First-principles data

With HSE06 ΔSCF on r2SCAN+rVV10 geometries, we obtain for a Sn atom (in C4H12N2Sn, which has no bond to the surface; bonded to 2 N) of reacted Sn(NMe2)4 (split into C4H12N2Sn (with no bond to the surface), C2H6N (on Si) and C3H9N (with CH3 from the slab, with no bond to the surface)) on (101) surface of α-cristobalite SiO₂ bearing 2.4 trimethylsiloxy and 2.4 OH groups per square nanometer (surface concentration Γ = 0.61 nm⁻²) (remark: not checked against measurements; one of several forms of this termination; other products may be lower) a core-level Sn 3d5/2 binding-energy shift (relative to Sn bonded to 4 N in gaseous Sn(NMe2)4) of -1.47 eV.